Task: estimate the r2SCAN result for Ge on Si's site at the C core of the Lomer edge dislocation in SiC in F-43m (Burgers vector 1/2⟨110⟩, line along ⟨110⟩, glide plane (001), core structure: 5/7 ring, one defect per 12.3 Å of line) (remark: the crystal between the cell's cores is strongly sheared).
Answer: shortest bond length of Ge at the dislocation core in the 0 charge state 2.01 Å, net atomic charge of Ge at the dislocation core from Löwdin population analysis, charge state 0 0.81 e, distance of the lowest-energy site from the dislocation core centre, charge state 0 3.1 Å and excess Voronoi volume of its most stable site in the clean dislocation core, for charge state 0 19.8 %

Q: What does optB86b-vdW on r2SCAN geometries give for Sb diffusion via vacancies in HfN in Fm-3m, no. 225 (on N's site, paired with a vacancy of N) (remark: not checked against measurements)?
A: The vacancy–solute binding energy, positive for attraction is 0.36 eV.

Task: estimate the rev-vdW-DF2 result for a bilayer of GaSe-type In2SeTe (Te-In-In-Se from the bottom) on GaSe-type In2SeTe (Se-In-In-Te from the bottom) in AbbA BccB stacking (sites lettered from the bottom, anions in capitals) (remark: not checked against measurements).
Answer: VBM energy with the top-side vacuum level set to zero -5.699 eV and CBM vs. vacuum (top surface) -4.953 eV

Task: estimate the r2SCAN on PBEsol geometries result for a-Ta45Al30N25 (melt-quenched) (remark: a learned potential made the glass).
Answer: density of states at the Fermi level 0.39 states/(eV atom)

Q: What does PBEsol give for antipolar orthorhombic (Pbca) ZrO2 with Zn on 3.12% of the cation sites and Mo on 3.12% of the cation sites (stress-free, one quasi-random Zr30ZnMoO64 cell) (remark: not checked against measurements)?
A: The shortest lattice parameter of the pseudocubic cell is 5.014 Å, the length of the middle pseudocubic axis is 5.067 Å and the pseudocubic long-axis length is 5.236 Å.

Q: What does HSE06 on r2SCAN geometries give for a Zn atom (bonded to 4 O; 2.72 Å from the defect) at an O vacancy holding one H (charge +1; as H on metal; the missing O was bonded to 3 Zn; nearest metals Zn at 1.7 Å, Zn at 1.8 Å, Zn at 2.7 Å, Zn at 2.9 Å and Zn at 3.2 Å) in amorphous In-Zn-O with In:Zn = 1:2 (remark: such values missed their lab check; a learned potential made the glass)?
A: The nuclear quadrupole coupling constant C_Q of ⁶⁷Zn is 30.6 MHz.

Task: estimate the r2SCAN on r2SCAN+rVV10 geometries result for a C atom (in C5H7O2; bonded to H and 2 C) of reacted acetylacetone (enol) (split into C5H7O2 (on Ti) and H (on O)) on bare rutile TiO2(110) (coverage 0.87 per nm²) (remark: other products may be lower).
Answer: net Bader charge of the carbon atom in the ground state -0.01 e, C Bader charge (core-hole state, incl. hole charge) -1.26 e and Bader electron gain ΔN of the adsorbate in response to core ionization (overestimates the transferred charge) 0.24

Task: estimate the r2SCAN result for a Ga atom (with a share of the trapped electrons; neighbours O at 1.87, 1.92 and 1.98 Å; nearest metal Ga at 2.56 Å; 1.45 Å from the defect) at an O vacancy (charge 0; the missing O was bonded to 2 Ga and 1 Zn; nearest metals Ga at 1.4 Å, Ga at 1.6 Å, Zn at 2.4 Å, Ga at 3.1 Å and Ga at 3.3 Å) in amorphous Ga-Zn oxide (Ga:Zn = 2:1) (remark: a learned potential made the glass).
Answer: Δns in the atomic sphere relative to the same atom without the defect 0.09